Simulation summary

Q: What does RPBE//r2SCAN+rVV10 give for the reaction Al* + 3 F* + pyridine(g) → AlF3(py)(g) (py = pyridine) at the added Al atom (originally bonded to 5 F) on α-AlF3(01-12) carrying one AlF3 adspecies (1.92 nm² surface cell) (remark: not checked against measurements)?
A: The overall reaction energy per atom removed is 0.28 eV.

Task: estimate the r2SCAN+rVV10 result for the etch reaction ZrF4(s) + 2 CH3OH(g) → ZrF2(OCH3)2(g) + 2 HF(g) of ZrF4 in its bulk form in C2/c.
Answer: overall reaction energy per atom removed 3.43 eV

Task: estimate the rev-vdW-DF2//r2SCAN+rVV10 result for the reaction Zn* + 2 F* + Hacac(g) → Zn vacancy + ZnF(acac)(g) + HF(g) at a top Zn atom (originally bonded to 5 F) on ZnF2(110) surface (1.65 nm² surface cell) (remark: r2SCAN+rVV10 missed its lab check on which materials etch).
Answer: overall reaction energy per atom removed 2.71 eV

Task: estimate the r2SCAN+rVV10 result for the reaction Zr* + 4 F* + 2 CO(g) → Zr vacancy + ZrF4(CO)2(g) at a top Zr atom (originally bonded to 6 F) on β-ZrF4(-111) (1.80 nm² cell) (remark: not checked against measurements).
Answer: overall reaction energy per atom removed 2.12 eV

Q: What does RPBE//r2SCAN+rVV10 give for the reaction Sn* + 4 F* + 2 Al(CH3)3(g) → Sn vacancy + SnF2(CH3)2(g) + 2 AlF(CH3)2(g) at a top Sn atom (originally bonded to 5 O and 1 F) on fluorinated rutile SnO2(110), with 9.3 F per nm² (1.29 nm² cell) (remark: r2SCAN+rVV10 missed its lab check on which materials etch; sensitive to the slab's thickness)?
A: The overall reaction energy per atom removed is -0.46 eV.

Task: estimate the HSE06-D3(BJ)//r2SCAN+rVV10 result for the reaction Sn* + 4 F* + 2 pyridine(g) → Sn vacancy + SnF4(py)2(g) (py = pyridine) at a top Sn atom (originally bonded to 6 F) on SnF4(001) surface (1.65 nm² surface cell) (remark: not checked against measurements).
Answer: overall reaction energy per atom removed 1.52 eV

Task: estimate the RPBE//r2SCAN+rVV10 result for the reaction Y* + 3 F* + 2 CH4(g) → Y vacancy + YF(CH3)2(g) + 2 HF(g) at a top Y atom (originally bonded to 8 F) on YF3(010) surface (1.66 nm² surface cell) (remark: r2SCAN+rVV10 missed its lab check on which materials etch).
Answer: overall reaction energy per atom removed 8.84 eV

Task: estimate the HSE06-D3(BJ)//r2SCAN+rVV10 result for the reaction Zn* + 2 F* + 2 Sn(acac)2(g) → Zn vacancy + Zn(acac)2(g) + 2 SnF(acac)(g) at a top Zn atom (originally bonded to 4 F and 1 O) on fluorinated (10-10) facet of wurtzite-phase ZnO carrying 11.9 F per square nanometre (1.34 nm² surface cell) (remark: r2SCAN+rVV10 missed its lab check on which materials etch; the surface is metastable, as it has a lower form).
Answer: overall reaction energy per atom removed 1.04 eV